Computed values

hexagonal Si$_3$Sb$_4$ in P6$_3$/m / PET-OMAD-S (machine-learned potential) / shear modulus (Hill average) 9.73 GPa / Young's modulus (Hill average) 26.79 GPa / elastic constant C11 43.53 GPa / elastic constant C12 31.34 GPa / elastic constant C13 30.79 GPa / elastic constant C33 51.98 GPa
Sb4S3Se3 in Pm / PET-OMAD-S+D3(BJ) (machine-learned potential) / shear modulus (Hill average) 23.30 GPa / Young's modulus (Hill average) 59.20 GPa / Poisson's ratio (Hill average) 0.270
cubic perovskite TiMgO$_3$ / PBE+U / shear modulus (Hill average) 86.39 GPa / Young's modulus (Hill average) 223.5 GPa / elastic constant C11 328.3 GPa / elastic constant C12 106.1 GPa / elastic constant C44 72.94 GPa
rhombohedral ScLi$_6$K in R$\bar{3}$m / PET-OMat-S (machine-learned potential) / shear modulus (Hill average) 4.31 GPa / Young's modulus (Hill average) 11.28 GPa / elastic constant C11 18.65 GPa / elastic constant C12 9.43 GPa / elastic constant C13 6.88 GPa / elastic constant C33 10.22 GPa
rhombohedral AlGa$_2$LuO$_6$ in R3 / MACE-MPA-0 (machine-learned potential) / shear modulus (Hill average) 79.69 GPa / Young's modulus (Hill average) 207.9 GPa / elastic constant C11 322.8 GPa / elastic constant C12 153.8 GPa / elastic constant C13 99.42 GPa / elastic constant C33 266.5 GPa
Li2TaNbSe6 in R3 / SevenNet-l3i5 (machine-learned potential) / shear modulus (Hill average) 11.30 GPa / Young's modulus (Hill average) 30.85 GPa / elastic constant C11 55.13 GPa / elastic constant C12 22.86 GPa / elastic constant C13 30.89 GPa / elastic constant C33 68.20 GPa
tetragonal AlIn$_5$P$_6$ in P$\bar{4}$m2 / PET-MAD-S 1.6 (machine-learned potential) / shear modulus (Hill average) 32.48 GPa / Young's modulus (Hill average) 83.84 GPa / elastic constant C11 117.1 GPa / elastic constant C12 29.78 GPa / elastic constant C13 52.97 GPa / elastic constant C33 94.54 GPa
In4P3Sb in P3m1, on the lattice of In4As3Sb / GFN1-xTB (tight binding) / shear modulus (Hill average) 18.63 GPa / Young's modulus (Hill average) 49.46 GPa / elastic constant C11 73.93 GPa / elastic constant C12 34.60 GPa / elastic constant C13 29.25 GPa / elastic constant C33 97.39 GPa
trigonal Sn$_4$ZrS$_{10}$ in P$\bar{3}$m1 / PET-OMat-S+D3(BJ) (machine-learned potential) / shear modulus (Hill average) 24.17 GPa / Young's modulus (Hill average) 60.15 GPa / elastic constant C11 135.8 GPa / elastic constant C12 35.87 GPa / elastic constant C13 13.79 GPa / elastic constant C33 35.17 GPa
cubic AlFe$_3$B in Pm$\bar{3}$m / PET-OMat-S (machine-learned potential) / shear modulus (Hill average) 97.59 GPa / Young's modulus (Hill average) 245.3 GPa / elastic constant C11 386.7 GPa / elastic constant C12 58.52 GPa / elastic constant C44 67.97 GPa
orthorhombic Ag$_7$Ni in Cmmm / EAM (force field) / shear modulus (Hill average) 35.50 GPa / Young's modulus (Hill average) 96.38 GPa
BaTaO3 in Pm-3m / LDA / shear modulus (Hill average) 106.0 GPa / Young's modulus (Hill average) 272.3 GPa / elastic constant C11 422.4 GPa / elastic constant C12 105.7 GPa / elastic constant C44 80.53 GPa / Poisson's ratio (Hill average) 0.285